1. CdRhTeO<sub>6</sub> (P-31c, trigonal): r2SCAN hole effective mass in the ab plane 2.8 m₀, hole effective mass along the c axis 8.6 m₀